{"formula": "Sc₄Ag₂GaAl", "sg": "No. 166", "xc": "r2SCAN", "bulk modulus [GPa]": 87}